Simulation summary

We ran DFT-r2SCAN on Ge2SbTe3 (P21/m) (remark: doubtful: it includes the strain energy of another functional's geometry) and found that its E<sub>form</sub> is 0.02 eV/atom.
We ran DFT-PBEsol on Ti2TaCu6 (P6/mmm) and found that its E<sub>form</sub> is -0.09 eV/atom.
We ran TM on Cd4MgZnS6 (P1) (remark: doubtful: it includes the strain energy of another functional's geometry) and found that its E<sub>form</sub> is -0.77 eV/atom.
When orthorhombic IrSn<sub>3</sub>Pb (Aem2, #39) is calculated with DFT-r2SCAN, the E<sub>form</sub> is -0.09 eV/atom.
When monoclinic TaPt<sub>3</sub>Ni (C2/c, #15) is calculated with DFT-HSE06 (remark: doubtful: it includes the strain energy of another functional's geometry), the E<sub>form</sub> is -0.61 eV/atom.
We ran r²SCAN+rVV10 on monoclinic titanium tritelluride (P2<sub>1</sub>/m, #11) (remark: doubtful: it includes the strain energy of another functional's geometry) and found that its E<sub>form</sub> is -0.58 eV/atom.
We ran DFT-PBEsol on rhombohedral ZnAlPS (R3m, #160) and found that its E<sub>form</sub> is -0.70 eV/atom.
We ran r²SCAN+rVV10 on NbNi3 (P63/mmc) and found that its E<sub>form</sub> is -0.27 eV/atom. In experiments on NbNi3 (δ), the formation enthalpy is -130 kJ/mol.
We ran MS2 on tetragonal CsRbSn<sub>4</sub>Br<sub>10</sub> (I422, #97) (remark: doubtful: it includes the strain energy of another functional's geometry) and found that its E<sub>form</sub> is -1.14 eV/atom.
We ran DFT (LDA) on tetragonal Cu<sub>4</sub>ZrS<sub>4</sub> (I-42m, #121) (remark: doubtful: it includes the strain energy of another functional's geometry) and found that its E<sub>form</sub> is -0.64 eV/atom.
We ran DFT-HSE06 on orthorhombic ScIrAl<sub>2</sub> (Cmcm, #63) (remark: doubtful: it includes the strain energy of another functional's geometry) and found that its E<sub>form</sub> is -0.97 eV/atom.
When AlB2P2As (I-4m2) is calculated with DFT-HSE06 (remark: doubtful: it includes the strain energy of another functional's geometry), the E<sub>form</sub> is -0.26 eV/atom.